crystal  space group  theory  calculated least direct gap with spin-orbit coupling [eV]
K4PbO4  P-1  r2SCAN  2.25
Rb2Li14Hf3O14  Immm  r2SCAN  5.45
YWO4Br  C2/m  r2SCAN  2.88
Ga2GeTe4  I-4  r²SCAN+rVV10  1.19
CuHgTeCl  Pbam  r²SCAN+rVV10  0.37
beta-CsSnBr3  -  r²SCAN+rVV10  0.41
SrCdBiH  P4/nmm  r2SCAN  0.19
Rb6TeI2Br2  C2/m  r²SCAN+rVV10  1.66
Ra2AsI  R-3m  r²SCAN+rVV10  1.34
NaPb2AlF8  P-1  r2SCAN  4.99
Tl2CeGeS4  P2/m  r²SCAN+rVV10  0.22
K3TaSe4  Pnma  r²SCAN+rVV10  2.49